DFT results

| Compound | Space group | System | Theory | Result |
|---|---|---|---|---|
| NiPt₃Ge₂Si₂ | Pm, No. 6 | -4.5% biaxial strain in the (001) plane | PBEsol | maximum first-shell bond length around platinum 2.983 Å; relative change in the (001) interplanar spacing 5.415 % |
| Ni₂PtRuGe₄ | Pm, No. 6 | +1.5% biaxial strain in the (010) plane | LDA | maximum first-shell bond length around platinum 2.955 Å; relative change in the (010) interplanar spacing -2.133 % |
| Pt₃TaS₆Se₂ | P2/m, No. 10 | +2% biaxial strain in the (100) plane | PBE+D3(BJ) | maximum first-shell bond length around platinum 2.525 Å; relative change in the (100) interplanar spacing -2.566 % |
| VReIrPt | Pmm2 | -3% biaxial strain in the (001) plane | PBE | maximum first-shell bond length around platinum 2.833 Å; relative change in the (001) interplanar spacing 2.185 % |
| PtTi₆ZrSi₈ | Pm, No. 6 | at 5 GPa | r2SCAN | maximum first-shell bond length around platinum 2.811 Å; dilatation ΔV/V -3.171 % |
| PdPtSi₂ | Pmn2₁, No. 31 | +1% uniaxial strain along [100] | PBEsol | maximum first-shell bond length around platinum 2.892 Å; mean transverse strain ε_trans -0.385 % |
| Co₃PtGe₂Si₂ | Pm, No. 6 | at 3 GPa | r2SCAN | maximum first-shell bond length around platinum 2.898 Å; dilatation ΔV/V -1.558 % |
| PtCo₃Fe₂ | Cmmm, No. 65 | - | PBEsol | maximum first-shell bond length around platinum 2.855 Å |
| CoPtNi2Si4 | Pm | +1.6% uniaxial strain along [100] | PBE | maximum first-shell bond length around platinum 2.809 Å; mean transverse strain ε_trans -0.616 % |
| Sn₄Pt | Ccce, No. 68 | +0.5% biaxial strain in the (001) plane | r2SCAN | maximum first-shell bond length around platinum 2.818 Å; relative change in the (001) interplanar spacing -0.369 % |
| NiPd₂PtSi₄ | Pm, No. 6 | +2.4% biaxial strain in the (100) plane | PBE | maximum first-shell bond length around platinum 2.995 Å; relative change in the (100) interplanar spacing -1.778 % |
| Pt2GeSi | Pmn21 | - | PBEsol | maximum first-shell bond length around platinum 3.060 Å |
| Pt3Ta2Se8 | Pbam | - | PBEsol | maximum first-shell bond length around platinum 2.887 Å |
| PdPt₅Ge₂Si | Amm2, No. 38 | -1.5% uniaxial strain along [010] | r2SCAN | maximum first-shell bond length around platinum 2.948 Å; mean transverse strain ε_trans 0.668 % |
| PtGe₂ (platinum digermanide) | Pnnm, No. 58 | -0.5% biaxial strain in the (100) plane | PBE | maximum first-shell bond length around platinum 2.571 Å; relative change in the (100) interplanar spacing 0.478 % |
| NiPtFe₂ | Pmmm, No. 47 | +2.4% uniaxial strain along [010] | PBEsol | maximum first-shell bond length around platinum 2.632 Å; mean transverse strain ε_trans -0.745 % |
| Pt₄TiZr₃Si₄ | Pm, No. 6 | +2% biaxial strain in the (001) plane | r2SCAN | maximum first-shell bond length around platinum 3.098 Å; relative change in the (001) interplanar spacing -1.320 % |
| Pt₂TiZrSi₄ | Pm, No. 6 | -1.5% biaxial strain in the (010) plane | PBE | maximum first-shell bond length around platinum 2.679 Å; relative change in the (010) interplanar spacing 1.665 % |
| Ru2Co4NiPt | P2/m | -1.5% biaxial strain in the (010) plane | PBE | maximum first-shell bond length around platinum 2.680 Å; relative change in the (010) interplanar spacing 1.122 % |
| PtAgCu4 | Pm | -0.5% biaxial strain in the (001) plane | PBEsol | maximum first-shell bond length around platinum 2.854 Å; relative change in the (001) interplanar spacing 0.384 % |
| HfPtSi2 | Pmn21 | -3.6% biaxial strain in the (001) plane | PBE | maximum first-shell bond length around platinum 2.840 Å; relative change in the (001) interplanar spacing 5.271 % |
| Pt3NiGeSi3 | Pm | at 4 GPa | PBEsol | maximum first-shell bond length around platinum 2.903 Å; dilatation ΔV/V -2.070 % |
| Pd₂Pt₂GeSi₃ | Pm, No. 6 | -2.4% uniaxial strain along [100] | r2SCAN | maximum first-shell bond length around platinum 3.020 Å; mean transverse strain ε_trans 0.790 % |
| Pt3Se4Te2 | C2/m | at 1 GPa | PBE | maximum first-shell bond length around platinum 2.677 Å; dilatation ΔV/V -3.724 % |